First-principles data

- monoclinic ZrO2, nitrogen–titanium complex (NO–TiZr), charge +2, spin 1/2, on the O site with 3 Zr at a mean 2.09 Å, about C1 symmetry, nucleus: Zr with 7 O at 2.07 to 2.28 Å, 3.12 Å from the atom with the most spin: DD-PBE0 on HSE06 geometries (remark: not checked against measurements) ⁹¹Zr nuclear quadrupole coupling constant (NQCC) -41.5 MHz